{"compound": "Si(001)-2x1:H", "system": "reaction SiH2(g) + H* → SiH3* (insertion in a surface bond) at a surface Ge atom next to Si, in-plane supercell area 2.36 nm²", "method": "r2SCAN+rVV10", "remark": "a structure isn't fully relaxed", "ZPE(product) − ZPE(separated reactants) [eV]": 0.16}
{"compound": "otherwise bare amorphous HfO₂ slab carrying 5.0 adsorbed HCl per nm²", "system": "reaction HCl(g) → HCl(surface, split or whole), 1.20 nm² slab cell", "method": "HSE06//r2SCAN+rVV10", "remark": "not checked against measurements; a rebuilt layer, which a real surface needn't reach; one patch of a glass that a learned potential made", "cumulative average reaction energy up to this coverage, starting from zero [eV]": -1.41, "mean reaction energy between 2.5 nm⁻² and this coverage [eV]": -1.06}
{"compound": "amorphous In2O3", "system": "In atom (bonded to 6 O at 2.03 to 2.32 Å), defect-free, quenched sample 2", "method": "HSE06 on r2SCAN geometries", "remark": "such values missed their lab check, which had only other elements; a learned potential made the glass", "¹¹⁵In NQCC (C_Q) [MHz]": -273}
{"compound": "ionizing electron–WO₂(NH₂)₂ collision producing WO₂(NH₂) + NH₂⁺ + 2e in the gas phase", "method": "CCSD(T)//ωB97X-D3(BJ)", "remark": "not checked against measurements", "thermochemical onset at 0 K [eV]": 15.40}
{"compound": "pristine W(110)", "system": "reaction Mo(CO)6 → Mo(CO)5* + CO* at a full inhibitor layer of aniline (bound by aniline → C6H6N* + ½ H2; 2.0 per nm²), lateral cell area 1.48 nm², under 10 Pa of gas", "method": "transition-state theory on optB88-vdW//r2SCAN+rVV10", "remark": "not checked against measurements; an upper limit; other bonds change too; with estimated vibrations", "log₁₀ of the net reaction rate per surface site (s⁻¹) at 150 °C, side reactions ignored": 4.2, "log₁₀ of the net reaction rate per surface site (s⁻¹) at 250 °C, side reactions ignored": 4.2, "log₁₀ of the net reaction rate per surface site (s⁻¹) at 350 °C, side reactions ignored": 4.1}
{"compound": "bare Rh(111)", "system": "surface Rh atom (bonded to 9 Rh, and to N and Si of the adsorbate; 0.1 Å above the adsorbate-free surface's top heavy atom) beside reacted SiH(NMe2)3 (split into C6H18N3Si (on Rh) and H (on Rh)), coverage 1.01 per nm²", "method": "PBEsol ΔSCF on r2SCAN+rVV10 geometries", "remark": "its lab check passed, but had no case like this; other products may be lower", "Rh 3d5/2 binding energy (referenced to the Fermi level, calibrated to one measured line) [eV]": 307.18, "binding energy offset of the rhodium 3d5/2 photoemission peak from the substrate's own peak [eV]": -0.04}
{"compound": "porous organosilicate glass (SiCOH) with two methyl groups to three Si (modelled as Si27C18O45H54)", "system": "one NH3 molecule, at one cell's bottleneck, centred 1.95 Å from the nearest atom of the undisturbed glass, closest contact H to H 2.35 Å, at the transition state", "method": "r2SCAN+rVV10", "remark": "the glass is a bond-switching model; what the saddle joins is unconfirmed; one of the path's saddles is unconfirmed, so the barrier may be too low; a lower path may be missing", "harmonic vibrational frequency of the guest's highest mode with the glass atoms frozen [1/cm]": 3570, "2nd highest harmonic normal-mode frequency of the gas species with the glass network fixed [1/cm]": 3570, "3rd highest harmonic frequency of the guest (host atoms fixed) [1/cm]": 3450, "4th highest guest harmonic frequency in the frozen-host approximation [1/cm]": 1650, "5th highest guest harmonic frequency in the frozen-host approximation [1/cm]": 1640, "6th highest guest harmonic frequency in the frozen-host approximation [1/cm]": 1030}
{"compound": "nickel (110) surface, bare before adsorption, with 1.5 × 10¹⁴ H atoms/cm² adsorbed", "system": "removal of one surface atom as Ni(g), 0.68 nm² slab cell", "method": "r2SCAN+rVV10", "remark": "not checked against measurements; an upper bound; its electronic state is in doubt", "removal energy at the easiest site found, with any ligands taken from the surface [eV]": 5.38}
{"compound": "bare Ru(0001)", "system": "C atom (in C12H10Mo; bonded to H and 2 C, and to 2 Ru of the surface) of reacted Mo(C6H6)2 (split into C12H10Mo (on Ru) and 2 × H (on Ru)), coverage 0.99 per nm²", "method": "r2SCAN+rVV10", "remark": "other products may be lower", "length of the C–H bond [Å]": 1.19, "shortest C–C bond length [Å]": 1.44, "longest C–C bond [Å]": 1.47, "shortest adsorbate–surface C–Ru distance [Å]": 2.15, "longest C–Ru bond length to the surface [Å]": 2.25, "height along the surface normal, measured from the adsorbate-free slab's topmost heavy atom [Å]": 1.8}
{"compound": "pristine Mo(110)", "system": "reaction benzotriazole → C6H5N3* (with its ring open), in-plane cell area 1.12 nm²", "method": "r2SCAN+rVV10", "N-N separation in the transition state, bond broken in the reaction [Å]": 1.85, "lower bound on the imaginary frequency of the transition state [1/cm]": 461, "zero-point energy difference between the transition state and the separated reactants [eV]": -0.19}
{"compound": "initially bare α-MoO3(010), after adsorbing 3.1 HF per nm²", "system": "1.29 nm² cell", "method": "r2SCAN+rVV10", "remark": "from a provisional projection; the slab may be too thin", "mean F-H ICOHP for added fluorine bonded to 1 H [eV]": -8.94, "⟨ICOBI⟩(F–H), added F, CN_H = 1": 0.61}
{"compound": "AlMe3 adsorbed on a free monolayer of WS2", "system": "undissociated, 0.72 molecules/nm²", "method": "HSE06-D3//r2SCAN+rVV10", "remark": "not checked against measurements", "adsorption energy referenced to ½ (AlMe3)2 [eV]": -0.28}
{"compound": "adsorbed layer of NH₃ on Si-terminated MnP-type RhSi(011), indexed with b < a < c", "system": "slab cell with a surface area of 1.58 nm²", "method": "r2SCAN+rVV10//rev-vdW-DF2", "remark": "not checked against measurements", "mean energy of adsorption per adsorbed species at 0.6 nm⁻² (more negative = stronger binding, zero = unbound) [eV]": -1.31, "mean energy of adsorption per adsorbed species at 2.5 nm⁻² (more negative = stronger binding, zero = unbound) [eV]": -1.12, "mean energy of adsorption per adsorbed species at 3.8 nm⁻² (more negative = stronger binding, zero = unbound) [eV]": -0.90}
{"compound": "non-crystalline In–Ga–Zn oxide with [In]:[Ga]:[Zn] = 3:1:1", "system": "Ga atom (bonded to 4 O; 3.34 Å from the defect) at an O vacancy (charge 0; the missing O was bonded to 2 In and 2 Zn; nearest metals In at 1.7 Å, Zn at 2.1 Å, In at 2.2 Å, Zn at 2.6 Å and Ga at 3.2 Å)", "method": "DFT-r2SCAN", "remark": "such values missed their lab check; a learned potential made the glass; the sign means little, as η is near 1", "C_Q(⁷¹Ga) [MHz]": -15.8, "quadrupolar asymmetry": 0.97}
{"compound": "wurtzite GaN", "space_group": "P6₃mc", "system": "Li replacing Ga (LiGa), charge 0, spin 1, about Cs symmetry, nucleus: Ga with 4 N at 1.94 to 1.95 Å, 3.54 Å from the atom with the most spin", "method": "r2SCAN on HSE06 geometries", "⁶⁹Ga quadrupole coupling constant [MHz]": -1.38, "spin density integrated over the atom's Voronoi cell [electrons]": -0.002}
{"compound": "wurtzite-type AlN with zinc substituted on 16.7% and hafnium on 16.7% of the cation sites", "system": "(0001) film, in-plane biaxial strain +2%, a single quasi-random Al₃₂Zn₈Hf₈N₄₈ configuration", "method": "DFT-PBEsol", "remark": "not checked against measurements", "basal-plane static dielectric constant at fixed strain": 10.44, "clamped static relative permittivity along the c axis": 15.33}